r²SCAN gives Ag2BiF5 in Pnma a number of 4d electrons per silver atom in filled states of 9.9, a band center ε_4d − E_VBM of occupied Ag states of -0.75 eV, a number of 6s electrons per bismuth atom in filled states of 1.9, a band center ε_6s − E_VBM of occupied Bi states of -8.11 eV, a number of 6p electrons per bismuth atom in filled states of 1.0 and a band center ε_6p − E_VBM of occupied Bi states of -5.09 eV.
r2SCAN+U predicts that FeYbTeO₆ in P3̄1c has a number of 5d electrons per ytterbium atom in filled states of 1.1, a band center ε_5d − E_VBM of occupied Yb states of -3.46 eV, a number of 4f electrons per ytterbium atom in filled states of 13.1, a band center ε_4f − E_VBM of occupied Yb states of -1.61 eV, a number of 3d electrons per iron atom in filled states of 5.6 and a band center ε_3d − E_VBM of occupied Fe states of -5.74 eV.
r²SCAN predicts that Sc₃MnN₄ in Cmmm has a number of 3d electrons per manganese atom in filled states of 5.1, an occupied Mn 3d band center relative to the Fermi level of -3.58 eV, a number of 3d electrons per scandium atom in filled states of 1.4, an occupied Sc 3d band center relative to the Fermi level of -3.59 eV, a number of 2p electrons per nitrogen atom in filled states of 4.3 and an occupied N 2p band center relative to the Fermi level of -3.55 eV.
r2SCAN+U gives V₄O₉ in C2/m a number of 3d electrons per vanadium atom in filled states of 2.9, a band center ε_3d − E_VBM of occupied V states of -4.39 eV, a number of 2p electrons per oxygen atom in filled states of 4.8 and a band center ε_2p − E_VBM of occupied O states of -4.07 eV.
r²SCAN predicts that YSb₃O₉ in Cmcm has a number of 2p electrons per oxygen atom in filled states of 5.0 and a band center ε_2p − E_VBM of occupied O states of -2.52 eV.
r²SCAN gives AlIr₂Ta₂Sb in I4̄2d a number of 5d electrons per tantalum atom in filled states of 3.9, a band center ε_5d − E_VBM of occupied Ta states of -2.37 eV, a number of 5d electrons per iridium atom in filled states of 8.0, a band center ε_5d − E_VBM of occupied Ir states of -3.34 eV, a number of 3p electrons per aluminum atom in filled states of 2.4 and a band center ε_3p − E_VBM of occupied Al states of -2.51 eV.
r2SCAN+U gives Rb3Cu2CoF9 in C2 a number of 2p electrons per fluorine atom in filled states of 5.8 and a band center ε_2p − E_VBM of occupied F states of -3.24 eV.
r²SCAN gives SrCu4Ga2 in I4/mcm a number of 3d electrons per copper atom in filled states of 9.7, an occupied Cu 3d band center relative to the Fermi level of -3.24 eV, a number of 4s electrons per gallium atom in filled states of 1.4, an occupied Ga 4s band center relative to the Fermi level of -6.60 eV, a number of 4p electrons per gallium atom in filled states of 2.9 and an occupied Ga 4p band center relative to the Fermi level of -2.83 eV.
r²SCAN predicts that barium tin oxide in P2₁/c has a number of 5p electrons per barium atom in filled states of 5.9, a band center ε_5p − E_VBM of occupied Ba states of -10.33 eV, a number of 5s electrons per tin atom in filled states of 0.7, a band center ε_5s − E_VBM of occupied Sn states of -5.86 eV, a number of 5p electrons per tin atom in filled states of 0.9 and a band center ε_5p − E_VBM of occupied Sn states of -3.18 eV.
r²SCAN gives Pr2Zn17 in R-3m a number of 5d electrons per praseodymium atom in filled states of 3.3, an occupied Pr 5d band center relative to the Fermi level of -2.06 eV, a number of 3d electrons per zinc atom in filled states of 10 and an occupied Zn 3d band center relative to the Fermi level of -7.68 eV.
r²SCAN predicts that Pt₄CrCa₂Ge₃ in P4̄m2 has a number of 4p electrons per germanium atom in filled states of 3.1 and an occupied Ge 4p band center relative to the Fermi level of -3.93 eV.
r²SCAN gives InAgPdNi in F4̄3m a number of 3d electrons per nickel atom in filled states of 9.0, an occupied Ni 3d band center relative to the Fermi level of -1.24 eV, a number of 4d electrons per palladium atom in filled states of 9.4, an occupied Pd 4d band center relative to the Fermi level of -3.08 eV, a number of 4d electrons per silver atom in filled states of 9.8 and an occupied Ag 4d band center relative to the Fermi level of -4.92 eV.